First-principles data

Formula, Theory, Remark, Result
I-42d CdSnAs2(110) on I-42d ZnSnAs2(110), HSE, not checked against measurements, VBO (CdSnAs2 relative to ZnSnAs2) 0.00 eV; CBO (CdSnAs2 relative to ZnSnAs2) -0.47 eV
P2/c YTaO4(010) on P2/c LuTaO4(010), r2SCAN+rVV10 with HSE06 band edges, -, VBO (YTaO4 relative to LuTaO4) -0.07 eV; CBO (YTaO4 relative to LuTaO4) -0.14 eV
post-perovskite CaPtO3(010)/orthorhombic LaScO3(111) interface, r2SCAN+rVV10 with HSE06 band edges, -, VBO (CaPtO3 relative to LaScO3) 1.16 eV; CBO (CaPtO3 relative to LaScO3) -1.57 eV
hexagonal MoTe2(0001)/rhombohedral KErS2(0001) interface, r2SCAN+rVV10 with HSE06 band edges, 4f levels left out, VBO (MoTe2 relative to KErS2) -0.62 eV; CBO (MoTe2 relative to KErS2) -2.61 eV